Calculated properties

According to PBEsol ΔSCF on r²SCAN geometries, an added O atom (bonded to 1 Ti at 1.76 Å and 1 Zr at 2.00 Å with an angle of 135°; 1.8 Å into the monoclinic ZrO2(010) from the electrode's outer plane) at interstitial O (1.8 Å into the monoclinic ZrO2(010) from the electrode's outer plane) in a stack of metal-insulator-metal stack of monoclinic (010) ZrO2 with (001) TiN electrodes and an additional oxygen dose of 5.5 × 10¹⁴ atoms/cm² (remark: atoms' shifts narrowly missed their lab check; one small model of the interface; includes a wider rearrangement of the stack; the shift's zero is unsure by a few tenths of an eV) has a ΔBE(O 1s) vs. the defect-free m-ZrO2(010) mean at 3–5.5 Å from the metal of -1.10 eV, an initial-state contribution to the O 1s core-level shift relative to the average line 3 to 5.5 Å from the metal in defect-free monoclinic ZrO2(010) of -0.52 eV and an O 1s ΔBE, final-state part (ref. mean line 3–5.5 Å from the metal in defect-free m-ZrO2(010)) of -0.58 eV.